Calculated properties

compound, space group, system, theory, remark, result
AgCuSn, I4/mmm, "(001)-oriented surface, 12.8 Å thick film", GGA-PBE, doubtful, "near-Fermi-level density of states (DOS, window half-width ≈ 0.2 eV) 0.355 states/eV per atom"
ordered Mg₀.₅Cd₀.₂₅Zn₀.₂₅O, P3m1, "(112̄0)-oriented surface, 6.7 Å thick film", GGA-PBE, -, calculated band gap 1.61 eV
ordered Mg₀.₁₂₅Zn₀.₈₇₅O, Amm2, "gallium dopant on a zinc site (GaZn) (site 3 of 4), substituted fraction x = 1/14", r²SCAN+D3(BJ)-ATM, doubtful: it includes the strain energy of another functional's geometry, substitutional energy -0.04 eV
Li₂Sn₅, P4/mbm, "(100)-oriented surface, 15.3 Å thick film", PET-OMAD-S (machine-learned potential), -, γ_surf 0.48 J/m²